{"compound": "free pair of neutral rubidium and yttrium atoms", "system": "zero of energy at infinitely separated atoms, lowest electronic state obtained", "method": "scalar-relativistic LDA", "remark": "not checked against measurements", "E_int at R = 0.3 Å [eV]": 9090.2, "E_int at R = 0.35 Å [eV]": 6071.5, "E_int at R = 0.4 Å [eV]": 4230.9, "E_int at R = 0.45 Å [eV]": 3084.4, "E_int at R = 0.5 Å [eV]": 2249.6, "E_int at R = 0.6 Å [eV]": 1210.0}
{"compound": "reaction WCl6(g) + SiH3N(CH3)2(g) → W(N(CH3)2)Cl5(g) + SiH3Cl(g) (ligand exchange)", "method": "PBE0-D3(BJ)//ωB97X-D3(BJ)", "remark": "not checked against measurements; part of the path wasn't followed, so the barrier may be higher", "ΔH‡ (298 K, singlet path, vs. separated reactants) [kJ/mol]": 92.7}